tetragonal Ti4Zn (I4/mmm, tetragonal), -2.4% biaxial strain in the (100) plane | HSEsol | density of states within about 0.2 eV of the Fermi level: 0.769 states/eV per atom | energy relative to the unstrained cell: 15.91 meV/atom | mean in-plane stress, positive in tension: -6.701 GPa